DFT results

According to transition-state theory on HSE06-D3(BJ)//r2SCAN+rVV10 with a ωB97M-V cluster correction, the reaction GeCl4(g) + H* → GeCl3* + HCl(g) (exchange with a surface group; the two bonds swap partners) at a surface Si atom on H-passivated Si(110) (periodic cell with a 1.25 nm² cross section) (remark: not checked against measurements) has a decadic logarithm of the rate of passage over the barrier (s⁻¹ per empty site) starting from gas at 1 Torr and 400 °C of -14.8, a decadic logarithm of the rate of passage over the barrier (s⁻¹ per empty site) starting from gas at 1 Torr and 600 °C of -10.8, a decadic logarithm of the rate of passage over the barrier (s⁻¹ per empty site) starting from gas at 1 Torr and 800 °C of -8.2, a decadic logarithm of the rate of passage over the barrier (s⁻¹ per empty site) starting from gas at 1 Torr and 1000 °C of -6.4, a log10 k for the surface reaction of the adsorbed reactant (k in s⁻¹, 400 °C) of -6.5 and a log10 k for the surface reaction of the adsorbed reactant (k in s⁻¹, 600 °C) of -2.0.
According to transition-state theory on RPBE//r2SCAN+rVV10, the etch step (*O)SiF3 + HCl(g) → *OH + SiClF3(g) (HCl breaking the last Si-O back bond) on hydroxylated α-cristobalite SiO₂(101) (4.9 OH/nm², single silanols) (periodic slab with a lateral area of 1.63 nm²) (remark: r2SCAN+rVV10 missed its lab check on barriers) has a log base 10 of the number of barrier crossings per second per open site from the gas at 25 °C and 1 Torr of -20.4, a log base 10 of the number of barrier crossings per second per open site from the gas at 250 °C and 1 Torr of -10.8 and a log base 10 of the number of barrier crossings per second per open site from the gas at 600 °C and 1 Torr of -5.6.